{"formula": "shorted FeCAP made of (001)-oriented Pca21 Hf0.5Zr0.5O2 and Mo(111) electrodes", "case": "8 cation planes thick, ordered alloy, bcc Mo strained to fit the film, abrupt single-domain model, polarization counted from cubic fluorite, at the interface that the polarization points away from", "xc": "r2SCAN+rVV10", "remark": "not checked against measurements; the electrode is strained by up to 6.3%; an electrode reconstructed", "areal density of contacts from the film's O to the electrode's Mo [per nm²]": 11.4, "shortest length of contacts from the film's O to the electrode's Mo [Å]": 1.94, "mean length of contacts from the film's O to the electrode's Mo [Å]": 2.13, "areal density of contacts from the film's Hf to the electrode's Mo [per nm²]": 8.8, "shortest length of contacts from the film's Hf to the electrode's Mo [Å]": 3.22, "mean length of contacts from the film's Hf to the electrode's Mo [Å]": 3.65}